When a (100)-oriented surface of germanium-III (outermost layer Ge, subsurface Ge, Ge and Ge) is calculated with DFT (r2SCAN), the outward relaxation of surface Ge atoms relative to the slab center is 0.49 Å. We ran HSE06 on a learned potential's paths on Zn migration by the vacancy mechanism in Ba2ZnSb2 in Ibam (charge: 2, path: the easiest) and found that its migration energy is 1.35 eV. When a (010)-oriented surface of AgCdInSe3 in Cm (outermost layer AgCdInSe3, subsurface AgCdInSe3, from the bulk band edges) is calculated with r2SCAN+rVV10, the VBM depth below vacuum is 5.40 eV. When Be on Al's site in zinc-blende AlAs in F-43m is calculated with hybrid DFT (HSE06), the μ_spin(q = -1) is 0 μ_B. When a Sn-on-Se antisite in Zr3Sn2Se8 in C2/m (Wyck. 4i, x/a = 0.11, y/b = 0, z/c = 0.4) is calculated with r2SCAN+rVV10 with HSE06 band edges (remark: further charges may be stable), the ZPL energy for hole capture by the 0 charge state is 0.47 eV, the structural relaxation energy after a defect of charge 0 captures a hole is 0.32 eV, the ⟨ħω⟩ (h⁺ capture, initial q = 0) is 16 meV, the Huang–Rhys factor (lower bound) for hole capture in the 0 charge state is 20.3 and the classical barrier ΔE_b for non-radiative hole capture in the 0 charge state is 0.02 eV. When the (112) surface of Y2Ni3PdGa4 in P-4m2 (ending in NiGa over Y2NiPdGa2) is calculated with DFT (r2SCAN), the isotropic surface stress f (tensile positive) is 1.4 N/m. When Nd on Ba's site in BaSnF6 in R-3 (in the growth that favours it most) is calculated with r2SCAN with HSE06 band edges, the formation energy (charge +1, Fermi level at VBM) is -4.24 eV and the formation energy (charge -1, Fermi level at VBM) is 8.44 eV. When diffusion of interstitial Al in lanthanum oxide (hexagonal, q = +1) is calculated with RPA+ on r2SCAN's orbitals (remark: The lowest form's or the saddle's largest moves, in the smaller cell and then in HSE06, add up to over 0.8 Å, so HSE06's value is less sure; this method missed its lab check), the migration barrier in the (0 0 1) plane is 1.02 eV. When the (11-20) surface of NaMo3Se3 in P63/m (ending in Se (out of MoSe) over Se, Mo (out of MoSe) and Mo) is calculated with DFT (r2SCAN), the surface energy per unit area is 0.20 J/m². We ran hybrid DFT (HSE06) on a Te-on-Cd antisite in MgCd2Te3 in Cc (on the 4a site, fractional coordinates 0.0, 0.42, 0.0) (remark: further charges may be stable) and found that its (+2/+1) double donor level above the valence band is 0.26 eV, its (+2/+1) double donor level below the conduction band is 1.89 eV, its (+1/0) donor level above the valence band is 0.60 eV, its (+1/0) donor level below the conduction band is 1.54 eV, its (0/-2) transition level above the valence band is 1.57 eV and its (0/-2) transition level below the conduction band is 0.58 eV. When a (100)-oriented surface of C2H12N6O6S2Zn in Fdd2 (outermost layer H, subsurface N (out of NO), 2 H (out of H3N), CNS (out of CNSO), O (out of CNSO), O, H, HN (out of H3N), O (out of NO), H, ZnH2 and NO) is calculated with r2SCAN+rVV10, the outward relaxation of surface H atoms relative to the slab center is -1.42 Å. When a (001)-oriented surface of YbAg2 in I4/mmm (outermost layer Ag, subsurface Yb) is calculated with DFT (r2SCAN), the electron work function is 4.13 eV. When a (031)-oriented surface of MgZr6N in P-1 (outermost layer 3 Zr, subsurface MgN) is calculated with DFT (r2SCAN), the surface energy per unit area is 1.60 J/m². We ran r2SCAN with HSE06 band edges on F on O's site in AgIn(SO4)2 in C2/m (site 4i at 0.27 0 0.11) and found that its (+1/-1) transition level above the valence band is 2.34 eV and its (+1/-1) transition level below the conduction band is 1.97 eV. When S vacancy in Cu4Zr7S16 in R3m (site 9b at 0.17 0.83 0.02) is calculated with DD-RSH-CAM (remark: further charges may be stable), the (+2/+1) double donor level above the valence band is 1.29 eV, the (+2/+1) double donor level below the conduction band is 0.03 eV, the (+1/0) donor level above the valence band is 1.32 eV and the (+1/0) donor level below the conduction band is 0.00 eV. We ran r2SCAN+rVV10 with HSE06 band edges on a S-on-F antisite in SrSbS2F in P-1 (Wyck. 2i, x/a = 0.0, y/b = 0.25, z/c = 1.0) (remark: further charges may be stable) and found that its (+3/+1) transition level above the valence band is 0.41 eV, its (+3/+1) transition level below the conduction band is 1.65 eV, its (+1/-1) transition level above the valence band is 1.45 eV and its (+1/-1) transition level below the conduction band is 0.61 eV.